DFT results

Cs2ZnSiO4 (Cmc21) / DFT-r2SCAN / electrons per atom (filled shells, Cs 5p): 5.9 / band centre from the valence band top (filled shells, Cs 5p): -7.03 eV / electrons per atom (filled shells, Zn 3d): 9.9 / band centre from the valence band top (filled shells, Zn 3d): -4.35 eV / electrons per atom (filled shells, Si 3p): 0.9 / band centre from the valence band top (filled shells, Si 3p): -3.58 eV
LaY₂N₃ (C2/m) / DFT-r2SCAN / electrons per atom (filled shells, La 5d): 1.5 / band centre from the valence band top (filled shells, La 5d): -1.76 eV / electrons per atom (filled shells, La 4f): 0.2 / band centre from the valence band top (filled shells, La 4f): -1.15 eV / electrons per atom (filled shells, Y 4d): 1.5 / band centre from the valence band top (filled shells, Y 4d): -1.68 eV
Rb4NaCuO2Se (P4/mmm) / r2SCAN+rVV10 / electrons per atom (filled shells, Se 4p): 5.3 / band centre from the valence band top (filled shells, Se 4p): -1.33 eV
LaRhAl₂ (Cmcm) / DFT-r2SCAN / electrons per atom (filled shells, Al 3p): 2.0 / band centre from the Fermi level (filled shells, Al 3p): -2.84 eV
NiPt₅Se₁₂ (C2/m) / r2SCAN+rVV10 / electrons per atom (filled shells, Ni 3d): 8.6 / band centre from the Fermi level (filled shells, Ni 3d): -3.09 eV / electrons per atom (filled shells, Pt 5d): 8.4 / band centre from the Fermi level (filled shells, Pt 5d): -4.48 eV / electrons per atom (filled shells, Se 4p): 4.3 / band centre from the Fermi level (filled shells, Se 4p): -3.86 eV
Mg₂Pd₅Ag (I4/mmm) / DFT-r2SCAN / electrons per atom (filled shells, Pd 4d): 9.5 / band centre from the Fermi level (filled shells, Pd 4d): -2.42 eV / electrons per atom (filled shells, Ag 4d): 9.9 / band centre from the Fermi level (filled shells, Ag 4d): -4.66 eV
SrIrTeO₆ (P312) / DFT-r2SCAN / electrons per atom (filled shells, Ir 5d): 6.6 / band centre from the valence band top (filled shells, Ir 5d): -3.37 eV / electrons per atom (filled shells, Te 5s): 0.8 / band centre from the valence band top (filled shells, Te 5s): -10.53 eV / electrons per atom (filled shells, Te 5p): 1.3 / band centre from the valence band top (filled shells, Te 5p): -6.82 eV
CeNi₅ (P6/mmm) / DFT-r2SCAN / electrons per atom (filled shells, Ce 5d): 2.8 / band centre from the Fermi level (filled shells, Ce 5d): -3.09 eV / electrons per atom (filled shells, Ce 4f): 1.1 / band centre from the Fermi level (filled shells, Ce 4f): -1.21 eV / electrons per atom (filled shells, Ni 3d): 8.8 / band centre from the Fermi level (filled shells, Ni 3d): -2.11 eV